r2SCAN+rVV10 run on BN(111)B (F-43m) with a Zr2InN(0001) (P63/mmc) overlayer, fit 2 finished: shortest distance across the interface = 2.21 Å, interface dipole Δ = -0.711 eV
r2SCAN+rVV10 run on AlP(110) (F-43m) with a ZrW2(110) (Fd-3m) overlayer finished: shortest distance across the interface = 2.39 Å, interface dipole Δ = -0.395 eV
r2SCAN+rVV10 run on Cmcm TiSi2(010) on F-43m BN(100), fit 2 finished: shortest distance across the interface = 1.96 Å, interface dipole Δ = -0.910 eV
r2SCAN+rVV10 run on LiF(100) (Fm-3m) with a CoGa(110) (Pm-3m) overlayer finished: shortest distance across the interface = 2.93 Å, interface dipole Δ = 0.692 eV